We ran r2SCAN meta-GGA on Sr3SSe2 (No. 71) and found that its bulk modulus K is 47 GPa.
We ran optB88-vdW+U on CrGaS3 (No. 36) and found that its magnetic moment per atom is 0.60 Bohr magnetons per atom.
We ran HSE06 hybrid DFT on NbZr2Zn3 (P4/mmm) and found that its calculated energy gap is 0.00 eV.
We ran LDA (VWN) on ScGe2 (No. 63) (+3.6% strain along the [001] axis, no transverse cell relaxation) and found that its mean density of states in a window of roughly ±0.2 eV centred on EF is 0.415 states/eV per atom.
We ran PET-OMat-S (machine-learned potential) on NaLi2LaSb2 (P-3m1) and found that its Hill-averaged shear modulus GH is 29.65 GPa, its E_Hill is 70.47 GPa, its stiffness matrix element C11 is 83.25 GPa, its stiffness matrix element C12 is 16.63 GPa, its stiffness matrix element C13 is 19.37 GPa and its stiffness matrix element C33 is 63.80 GPa.
When FeNi4 (No. 71) (+1.5% biaxial strain parallel to (100)) is calculated with HSE06 hybrid DFT, the mean density of states in a window of roughly ±0.2 eV centred on EF is 0.376 states/eV per atom, the spin polarization near EF is -34.43 %, the max. atomic spin moment ms is 3.372 μB, the E_strain is 5.126 meV/atom and the mean in-plane stress (negative in compression) is 4.466 GPa.
When NbPd2Cu (No. 123) is calculated with TPSS, the mean density of states in a window of roughly ±0.2 eV centred on EF is 1.867 states/eV per atom and the average band velocity magnitude at EF is 1.995 10⁵ m/s.
We ran PET-OMat-S+D3(BJ) (machine-learned potential) on KGaGeSeS3 (No. 1) and found that its Hill-averaged shear modulus GH is 7.62 GPa, its E_Hill is 20.53 GPa, its Poisson's ratio (Voigt–Reuss–Hill average) is 0.348, its aggregate compressional wave velocity VP is 3.239 km/s, its polycrystalline shear wave velocity is 1.565 km/s and its Debye temperature from elastic constants is 174.1 K.
When YAsS2 (No. 8) is calculated with PET-MAD-S 1.6+D3(BJ) (machine-learned potential) (remark: without LO-TO splitting), the highest optical phonon frequency at Γ is 369 cm⁻¹.
When AuSCl (No. 2) is calculated with r2SCAN+D3(BJ), the lowest zone-centre optic mode frequency (negative when imaginary) is 56.03 cm⁻¹.
We ran DFT (PBEsol) on NbAg2Au (No. 139) and found that its Debye temperature from elastic constants is 251.5 K.
When AgSiP (No. 160) is calculated with PET-OMat-S (machine-learned potential), the V/N is 21.0 Å^3/atom.